Calculated properties

Formula, Space group, System, Functional, Bulk modulus B [GPa]
KIrTe2, R-3m, -, r2SCAN, 49
AuAg, I41/amd, optimized from an orthorhombic Fddd starting geometry, PBEsol, 146